1. Rb2AuLiSe2 (space group C2/m): DFT-r2SCAN average Li-site bond length (2 nearest neighbors) 2.400 angstrom